Computed values

| Formula | Case | Theory | Remark | net Al GPC at 400 °C [atoms/nm²] | net Cu GPC at 400 °C [atoms/nm²] |
|---|---|---|---|---|---|
| thermal ALD of CuAl on Al/Cu-terminated η2-CuAl(001) (axes b < c < a) from Cu(acac)2, then Al(CH3)3 | doses: 10 Pa for 2 s then 100 Pa for 10 s, with 5 s purges, acac: acetylacetonate | a mean-field microkinetic model on rev-vdW-DF2 (worse than guessing on published processes) | this model missed its lab check; growth from the precursor alone may be false; the precursor already loosens a ligand as it lands; the model has no sink for the precursor's carbon, so any that stays limits growth; saturation is unsure, as dense layers rebuild the surface; growth, off the film's composition, with solid C favoured; the co-reactant alone keeps depositing its own metal; the cycles swing, perhaps falsely, and their mean is taken | 3.1 | 0.78 |